DFT results

Task: estimate the r2SCAN on r2SCAN+rVV10 geometries result for a free-standing (110) slab of monoclinic (P21/c) Hf0.5Zr0.5O2 with 8 cation layers (alternating planes of hafnium and zirconium, uptake of 3 H2O per 38 Å² cell on each face) (remark: not checked against measurements; sensitive to the arrangement of H).
Answer: vacuum-level difference ΔE_vac between the two sides (absolute value) 0.11 eV

Q: What does ωB97M-V//r2SCAN+rVV10 give for HfI4 adsorbed on a full inhibitor layer of butanethiol (bound by BuSH + OH* → C4H9S* + H2O; 3.3 per nm²), less one molecule per cell, on amorphous HfO2 with 6.7 OH per nm² (1.19 nm² cell) (remark: not checked against measurements; one patch of a glass that a learned potential made)?
A: The molecular adsorption energy (negative if bound) is -1.88 eV.

Task: estimate the PBE0-D4//rev-vdW-DF2 result for the sublimation 1/2 In2(C6H14NO)2(Me)4(s) → InC8H20NO(g) (C6H14NO has SMILES CNCC(C)(C)C[O-]) (hypothetical molecular crystal isostructural with its aluminum counterpart, space group P21/c, 2 formula units per primitive cell) (remark: the same calculation in rev-vdW-DF2 missed its lab check on differences between like compounds).
Answer: electronic sublimation energy (no vibrational corrections) 128.7 kJ/mol and molar enthalpy of sublimation at T = 298 K, taken as the electronic sublimation energy minus 2RT 123.8 kJ/mol

Q: What does transition-state theory on HSE06-D3(BJ)//r2SCAN+rVV10 give for the etch step (*O)3SiH + HF(g) + HF(g) → (*O)2SiHF + *OH + HF(g) (HF breaking the Si-O back bond, with a second HF as the proton's relay) on α-cristobalite SiO2(101) with 4.9 Si-H per nm² (1.63 nm² cell) (remark: r2SCAN+rVV10 missed its lab check on barriers)?
A: The log10 of the forward rate constant (s⁻¹) at 25 °C, starting from the adsorbed reactant is -3.5, the log10 of the forward rate constant (s⁻¹) at 250 °C, starting from the adsorbed reactant is 2.7 and the log10 of the forward rate constant (s⁻¹) at 600 °C, starting from the adsorbed reactant is 5.9.

Q: What does r2SCAN+rVV10 give for BCl3 adsorbed on Si(100)-(2×1), with one H on each dimer atom (coverage 0.85 per nm², intact)?
A: The net Bader charge of the adsorbate is -0.02 e and the vacuum level shift ΔE_vac due to adsorption is 0.01 eV.

Task: estimate the r2SCAN with semicore states result for an O atom (bonded to 1 In, 1 Ga and 1 Zn at 1.80 to 2.10 Å) in InGaZnO4 (amorphous, low density, 4.75 g/cm³) (no defects, quench #4) (remark: such values missed their lab check; a learned potential made the glass).
Answer: ¹⁷O quadrupole coupling C_Q (eQV_zz/h) 4.64 MHz

Task: estimate the r2SCAN+rVV10 result for the reaction [C4H7O]* + Hf(MeCp)2Me(OMe) → Me* + [C4H7O]Hf(MeCp)2(OMe)* (Hf(MeCp)2Me(OMe) = methoxo(methyl)bis(methylcyclopentadienyl)hafnium) at a full inhibitor layer of butanal (bound by butanal → C4H7O* + ½ H2; 3.8 per nm²) on bare ruthenium(0001) (in-plane cell area 1.57 nm²) (remark: an unconfirmed saddle).
Answer: r‡(Hf–O) for the reacting atoms 3.82 angstrom, r‡(Hf–C) for the reacting atoms 3.00 angstrom, r‡(C–Ru) for the reacting atoms 3.86 angstrom and r‡(O–Ru) for the reacting atoms 2.04 angstrom

Task: estimate the HISS result for molecular N2 at an interstitial site in a-Ga-Zn-O (Ga:Zn atomic ratio 2:1) (vs. gas-phase N2, Fermi level set to the CB edge, site by a void, relaxed structure for q = 0: N2 molecule, zero metal coordination on each N) (remark: a learned potential made the glass; not checked against measurements; without dispersion; one site in one model).
Answer: energy required to form the defect in charge state 0 0.27 eV

Q: What does PBEsol on r2SCAN geometries give for Ru interstitial in a-ZrO2 (total charge 0, sample mean over the set of cells) (remark: not checked against measurements; a learned potential made the glass; an electronic state is unsure)?
A: The Em for migration 10 Å away from the lowest-energy site is 2.40 eV.

Task: estimate the HSE06-D3(BJ)//r2SCAN+rVV10 result for the reaction N-GaMe2* + H → N-GaMe* + CH4 (ligand's removal by a hydrogen atom; following N-H* + GaMe3 → N-GaMe2* + CH4; the grafted Ga is bonded to one N and one NH2 of the surface) on GaN(10-10) with NH2 on every surface Ga and H on every surface N, one per atom (in-plane supercell area 0.99 nm²) (remark: not checked against measurements; its electronic state is in doubt).
Answer: net reaction energy including product desorption, from separated reactants to separated products -1.08 eV, energy change from the separated reactants to the separated products, at the energetically preferred site found -1.12 eV, energy of reaction from isolated reactants to adsorbed products, before any product desorbs -1.23 eV and E_des of the gaseous product 0.15 eV

Task: estimate the DFT (r2SCAN) result for W on Ti's site in rutile TiO2 [P42/mnm].
Answer: Bader charge on W for defect charge state q = +2 3.20 e and Bader charge on W for defect charge state q = 0 2.80 e

Q: What does ωB97M-V//ωB97X-D3(BJ) give for gaseous GaMe2(NH2) (name: amidodimethylgallium)?
A: The energy change on structural relaxation of the cation after vertical ionization is -0.69 eV.

Task: estimate the DFT (PBEsol) result for wurtzite GaN co-doped with Mg (8.33% of cation sites) and Ta (4.17% of cation sites) (fully relaxed Ga42Mg4Ta2N48 supercell, one special quasi-random structure) (remark: not checked against measurements).
Answer: piezoelectrically stiffened longitudinal sound velocity along the c axis 7.52 km/s

Q: What does ωB97X-D3(BJ) give for an intermediate of the gas-phase protolysis Pt(MeCp)(CH3)3 + HCl → Pt(MeCp)(CH3)2Cl + CH4 (singlet, of the bonds that change in the reaction only the original Pt-C and the new H-C are present)?
A: The scissile Pt–C bond distance is 2.47 angstrom, the bond order (Mayer) of the Pt–C bond broken on going from reactants to products is 0.38, the scissile H–Cl bond distance is 2.29 angstrom, the bond order (Mayer) of the H–Cl bond broken on going from reactants to products is 0.16, the Pt-Cl bond distance (bond that forms during the reaction) is 3.40 angstrom and the MBO(Pt–Cl) for the bond formed during the reaction is 0.20.

Q: What does TASK on r2SCAN+rVV10 geometries give for a P4mm PbTiO3(001) ferroelectric capacitor with RuO2-terminated SrRuO3(001) top and bottom electrodes in short circuit (17-cation-layer film, PbO termination, biaxial epitaxial strain of -3%, SrRuO3 (cubic perovskite) strained to the film lattice, abrupt monodomain model) (remark: the same calculation in HSE06 missed its lab check; sensitive to spin; carriers spilled into the film in r2SCAN+rVV10, so barriers and fields reflect a pinned band edge, not the interface)?
A: The electron Schottky barrier height with polarization pointing away from the interface is 2.08 eV, the electron barrier Φe at the interface with positive bound polarization charge is -0.26 eV, the Schottky barrier for holes ΦBp (P away from the contact) is 0.49 eV and the p-type Schottky barrier with polarisation pointing towards the interface is 2.83 eV.

Task: estimate the r2SCAN+rVV10 on rev-vdW-DF2 geometries result for one Y atom on free-standing monolayer 1H-TaS2 with two S vacancies, one in each face and as close as they can be (remark: this method missed its lab check; noisy, as this method makes the sheet falsely magnetic).
Answer: penetration transition-state energy vs. free atom -3.89 eV and energy at the top of the pass-through path measured from the adatom state on the pristine monolayer 2.63 eV